Computed values

r2SCAN+rVV10 run on phosphorus trioxide in P2_1 finished: formation energy from the elements = -1.65 eV per atom; vs experiment: P4O6 (monoclinic, P21/m): formation enthalpy -1640 kJ/mol (298 K)
r2SCAN+rVV10 run on Ge0.5In0.5Te in Fm-3m, random alloy finished: formation energy from the elements = -0.20 eV per atom
r2SCAN run on Fe0.5Nb0.5B in Cmcm, random mixed crystal finished: formation energy from the elements = -0.41 eV per atom
r2SCAN run on lanthanum tantalum oxynitride in Fmmm finished: formation energy from the elements = -2.20 eV per atom
r2SCAN run on Ti3.75Sc1.25Ge3 in P6_3/mcm, random mixed crystal finished: formation energy from the elements = -0.75 eV per atom
r2SCAN run on Ru0.75Co0.25 in P6_3/mmc, random mixed crystal finished: formation energy from the elements = 0.12 eV per atom
r2SCAN+U+rVV10 run on Mg3VCl8 in R-3m finished: formation energy from the elements = -2.02 eV per atom
r2SCAN+rVV10 run on Ag3InAl2Se6 in I-4 finished: formation energy from the elements = -0.64 eV per atom
r2SCAN run on Ti3.667V1.333Te4 in I4/m, random mixed crystal finished: formation energy from the elements = -0.72 eV per atom
r2SCAN+U run on In2VO5 in Pna2_1 finished: formation energy from the elements = -2.14 eV per atom
r2SCAN run on Hf6N5 in C2/m finished: formation energy from the elements = -1.74 eV per atom
r2SCAN run on Pd3Te4 in C2/m finished: formation energy from the elements = -0.34 eV per atom
r2SCAN run on MgCdSi2P4 in I-4 finished: formation energy from the elements = -0.41 eV per atom
r2SCAN run on Ni1.5Fe1.5P in I-4, random mixed crystal finished: formation energy from the elements = -0.33 eV per atom
r2SCAN run on Cu2Ru3O8 in C2/m finished: formation energy from the elements = -0.95 eV per atom
r2SCAN+rVV10 run on luzonite-type InGa3As4 finished: formation energy from the elements = -0.40 eV per atom
r2SCAN run on Zr0.5Ta0.5C in Fm-3m, random mixed crystal finished: formation energy from the elements = -0.87 eV per atom
r2SCAN run on BaPtF6 in R-3m finished: formation energy from the elements = -2.67 eV per atom
r2SCAN+rVV10 run on Tl2SrTiS4 in Pmn21 finished: formation energy from the elements = -1.29 eV per atom
r2SCAN run on Sr4PdO6 in R-3c finished: formation energy from the elements = -2.44 eV per atom
r2SCAN+rVV10 run on KHg2RuBr8 in P-1 finished: formation energy from the elements = -0.72 eV per atom
r2SCAN run on CaCl2-type platinum dioxide finished: formation energy from the elements = -0.62 eV per atom; vs experiment: PtO2 (phase not stated): formation enthalpy -134 kJ/mol, or -0.464 eV/atom (298 K)
r2SCAN+rVV10 run on La3C2 in P-3m1 finished: formation energy from the elements = -0.19 eV per atom
r2SCAN+rVV10 run on NiAlTe in R3m finished: formation energy from the elements = -0.49 eV per atom